When EuGd3S4 [Pmmm, orthorhombic] is calculated with r2SCAN, the largest atomic moment is 7.03 μB, the magnetisation is 0.00 T, the size of the spin polarisation at Fermi level is 0.00 % and the lead of parallel spins over the best other order is -33 meV per magnetic atom.